DFT results

Mn2Co3Al [Cmmm] | DFT (PBEsol) | lattice constant a: 3.952 Å | lattice constant b: 11.87 Å | lattice constant c: 2.842 Å | density: 7.816 g/cm³ | mean distance to the nearest neighbour: 2.421 Å
Ag2AuSn4 [C2/m] | HSE06 hybrid DFT (remark: doubtful: it includes the strain energy of another functional's geometry) | formation energy: 0.03 eV/atom
C22H18O2 [P-1], at 2 GPa | r2SCAN+D3(BJ) | lowest optical phonon at the zone centre (negative if imaginary): 56.84 cm⁻¹
Sc2PSe [Pmmn], under biaxial strain of +1.5% in the (001) plane | HSE06 hybrid DFT | density of states within about 0.2 eV of the Fermi level: 0.274 states/eV per atom | energy relative to the unstrained cell: 5.528 meV/atom | mean in-plane stress, positive in tension: 2.940 GPa
Zr6In2N [P4/mmm] | BEEF-vdW | density of states within about 0.2 eV of the Fermi level: 1.021 states/eV per atom
Pt7Ag [Fm-3m] | MACE-MPA-0 (machine-learned potential) | volume: 15.7 Å³/atom
AgCu2AlTe4 [I-42m] | DFT (PBEsol) | density of states within about 0.2 eV of the Fermi level: 0.612 states/eV per atom | shear modulus (Hill average): 8.95 GPa | Young's modulus (Hill average): 25.53 GPa | elastic constant C11: 63.31 GPa | elastic constant C12: 57.63 GPa | elastic constant C13: 53.41 GPa
ScWRu [Imma] | MACE-MPA-0 (machine-learned potential) | lowest optical phonon at the zone centre (negative if imaginary): 85.94 cm⁻¹
Cd3Zn3S2Te4 [P3m1] | DFT (PBEsol) | elastic constant C44: 14.54 GPa | Poisson's ratio (Hill average): 0.345 | longitudinal speed of sound in a polycrystal: 3.633 km/s | transverse speed of sound in a polycrystal: 1.768 km/s | elastic Debye temperature: 195.0 K
Bi6O8S [R-3], pressure: 2.5 GPa | HSE06 hybrid DFT | calculated band gap: 2.67 eV
Lu3HfZn2Al6 [R3m] | DFT (PBEsol) | volume: 18.0 Å³/atom
MoCrW [P-4m2] | r2SCAN meta-GGA | density of states within about 0.4 eV of the Fermi level: 1.140 states/eV per atom
Rb4WO5 [I4], with the lattice vectors of Cs4WO5 | HSE06 hybrid DFT | calculated smallest direct gap: 3.449 eV
CaH2 [P42/mnm] | r2SCAN+D3(BJ) | onset of strong absorption (10 per μm): 4.312 eV | reflectance at 589 nm: 9.111 % | refractive index at 589 nm: 1.865 | extinction coefficient at 589 nm: 0.000 | refractive index at 193 nm: 1.801 | extinction coefficient at 193 nm: 0.472
CdTe [P42/mnm] | HSE06 hybrid DFT | calculated band gap: 1.63 eV; vs experimental value: CdTe (F-43m): band gap 1.56 eV (bulk)
Cu2CdGeTe4 [I-4] | MACE-MPA-0+D3(BJ) (machine-learned potential) | shear modulus (Hill average): 13.83 GPa | Young's modulus (Hill average): 37.86 GPa | elastic constant C11: 58.31 GPa | elastic constant C12: 41.76 GPa | elastic constant C13: 43.12 GPa | elastic constant C33: 59.60 GPa
FePd4Ni4 [I4/mmm], under biaxial strain of +3% in the (110) plane | DFT (PBEsol) | density of states within about 0.2 eV of the Fermi level: 1.063 states/eV per atom | spin polarisation near the Fermi level: -67.51 % | largest spin moment on one atom: 3.109 μB | energy relative to the unstrained cell: 13.39 meV/atom | mean in-plane stress, positive in tension: 5.409 GPa
Y3Ta2N5O2 [I4/mmm], pressure: 5 GPa | HSE06 hybrid DFT | change in volume: -2.131 %
Bi3NbO7 [C2221], under biaxial strain of +2.4% in the (010) plane | vdW-DF3-opt2 | calculated band gap: 2.00 eV
Pt2Ni3Al5 [P2/m], +2.4% uniaxial strain along [001] | PET-OMat-S (machine-learned potential) | energy relative to the unstrained cell: 1.521 meV/atom | uniaxial stress, positive in tension: 1.330 GPa
AuSnAs [C2] | SCAN (remark: doubtful: the gap is so narrow that the bands may be crossed or inverted) | calculated smallest direct gap: 0.620 eV
Pt3Ni3Cd2 [Pmmm], spin-polarized, FM | r2SCAN meta-GGA | net magnetic moment: 0.31 μB/atom
CaSrP2Te3Se3 [P1] | rev-vdW-DF2 | formation energy: -0.72 eV/atom
CaMn2NP [Cmcm] | HSE06 hybrid DFT | calculated band gap: 0.00 eV